Computed values

Crystal  Case  Method  Remark  Result
2×1-reconstructed clean Ge(001)  reaction GeH3SiH3(g) → GeH2SiH3* + H* (dissociative adsorption) at the two atoms of one dimer (bare Ge and bare Ge), A = 2.56 nm² per surface cell  transition-state theory on HSE06-D3(BJ)//r2SCAN+rVV10  r2SCAN+rVV10 missed its lab check on barriers  base-10 logarithm of the per-site rate (s⁻¹, per free site) of barrier crossing from the gas at 1 Torr and 300 °C 2.1; base-10 logarithm of the per-site rate (s⁻¹, per free site) of barrier crossing from the gas at 1 Torr and 400 °C 2.0; base-10 logarithm of the per-site rate (s⁻¹, per free site) of barrier crossing from the gas at 1 Torr and 500 °C 1.9; log10 k (s⁻¹) for barrier crossing from the adsorbed state, 300 °C 6.8; log10 k (s⁻¹) for barrier crossing from the adsorbed state, 400 °C 7.6; log10 k (s⁻¹) for barrier crossing from the adsorbed state, 500 °C 8.2
crystalline SiO2 in the α-cristobalite form, (101) face, with 4.9 F atoms/nm²  ligand transfer F* + CH3COOH → CH3COO* + HF, which hands CH3COO to a top Si atom (originally bonded to 3 O and 1 F), surface area of 1.63 nm² per cell  transition-state theory on RPBE//r2SCAN+rVV10  r2SCAN+rVV10 missed its lab check on barriers  log10 of the rate per empty site in s⁻¹ for gas-phase reactant at 1 Torr crossing the barrier at 150 °C -13.6; log10 of the rate per empty site in s⁻¹ for gas-phase reactant at 1 Torr crossing the barrier at 250 °C -10.9; log10 of the rate per empty site in s⁻¹ for gas-phase reactant at 1 Torr crossing the barrier at 350 °C -9.1
OH/NH-terminated β-Si3N4(0001) (6.0 OH/nm², 6.0 NH/nm²)  etch step (*N)2(*NH)Si(OH) + H2O(g) → (*N)(*NH)Si(OH)2 + *NH (H2O breaking the Si-N back bond (to *N), with a neighbouring group of the surface as the proton's relay), simulation cell of 1.50 nm²  transition-state theory on rev-vdW-DF2//r2SCAN+rVV10  r2SCAN+rVV10 missed its lab check on barriers; the saddle may be that of another motion; the surface is metastable, as it has a lower form  log10 reaction rate (s⁻¹ per free site, from gas, 1 Torr, 25 °C) -22.1; log10 reaction rate (s⁻¹ per free site, from gas, 1 Torr, 250 °C) -12.0; log10 reaction rate (s⁻¹ per free site, from gas, 1 Torr, 600 °C) -6.4; log₁₀ of the surface reaction rate constant k (s⁻¹) from the adsorbed state at 25 °C -20.0; log₁₀ of the surface reaction rate constant k (s⁻¹) from the adsorbed state at 250 °C -6.3; log₁₀ of the surface reaction rate constant k (s⁻¹) from the adsorbed state at 600 °C 1.0
Si(111) surface with F termination  reaction H(g) + F* → HF(g) (abstraction by a radical) at a surface Si atom, A = 1.15 nm² per surface cell  transition-state theory on HSE06-D3(BJ)//r2SCAN+rVV10 with a ωB97M-V cluster correction  r2SCAN+rVV10 missed its lab check on barriers  base-10 logarithm of the per-site rate (s⁻¹, per free site) of barrier crossing from the gas at 1 Torr and 400 °C -1.2; base-10 logarithm of the per-site rate (s⁻¹, per free site) of barrier crossing from the gas at 1 Torr and 600 °C 0.7; base-10 logarithm of the per-site rate (s⁻¹, per free site) of barrier crossing from the gas at 1 Torr and 800 °C 2.0; base-10 logarithm of the per-site rate (s⁻¹, per free site) of barrier crossing from the gas at 1 Torr and 1000 °C 2.8
diamond(111) surface with a full monolayer of H, one per top C atom  etch step (*C)3CH + CF3(g) → (*C)3C• + CHF3(g) (CF3• taking H), simulation cell of 0.88 nm²  transition-state theory on HSE06-D3(BJ)//r2SCAN+rVV10 with a CCSD(T) cluster correction  this method missed its lab check on barriers; semilocal DFT tends to lower or remove radicals' barriers  log10 reaction rate (s⁻¹ per free site, from gas, 1 Torr, 25 °C) -1.3; log10 reaction rate (s⁻¹ per free site, from gas, 1 Torr, 250 °C) 0.3; log10 reaction rate (s⁻¹ per free site, from gas, 1 Torr, 600 °C) 1.3; log₁₀ of the surface reaction rate constant k (s⁻¹) from the adsorbed state at 25 °C 6.9; log₁₀ of the surface reaction rate constant k (s⁻¹) from the adsorbed state at 250 °C 9.0
Si0.5Ge0.5 (100) (2x1, H termination, 1 H/dimer atom)  reaction Si-H* + InMe3 → Si-InMe2* + CH4 (ligand exchange on a hydrogen-ended surface), A = 1.22 nm² per surface cell  transition-state theory on r2SCAN+rVV10  not checked against measurements; one random arrangement of the alloy  base-10 logarithm of the per-site rate (s⁻¹, per free site) of barrier crossing from the gas at 1 Torr and 100 °C -7.6; base-10 logarithm of the per-site rate (s⁻¹, per free site) of barrier crossing from the gas at 1 Torr and 200 °C -6.0; base-10 logarithm of the per-site rate (s⁻¹, per free site) of barrier crossing from the gas at 1 Torr and 300 °C -4.9; base-10 logarithm of the per-site rate (s⁻¹, per free site) of barrier crossing from the gas at 1 Torr and 400 °C -4.2; log10 k (s⁻¹) for barrier crossing from the adsorbed state, 100 °C -1.1; log10 k (s⁻¹) for barrier crossing from the adsorbed state, 200 °C 1.7